First-principles data

[HSE06 with spin–orbit coupling] C9H6O7Sr in P-1, electrons (remark: The electrons are so heavy that they may hop rather than move in bands, which the calculation assumes): thermoelectric power at 600 K and a carrier density of 1e+18 cm⁻³ = -714 μV/K, thermoelectric power at 600 K and a carrier density of 1e+19 cm⁻³ = -516 μV/K, thermoelectric power at 600 K and a carrier density of 1e+20 cm⁻³ = -316 μV/K, thermoelectric power at 600 K and a carrier density of 1e+21 cm⁻³ = -104 μV/K
[HSE06 with spin–orbit coupling] B3 MgTe, holes: thermoelectric power at 600 K and a carrier density of 1e+18 cm⁻³ = 640 μV/K, thermoelectric power at 600 K and a carrier density of 1e+19 cm⁻³ = 442 μV/K, thermoelectric power at 600 K and a carrier density of 1e+20 cm⁻³ = 250 μV/K, thermoelectric power at 600 K and a carrier density of 1e+21 cm⁻³ = 99 μV/K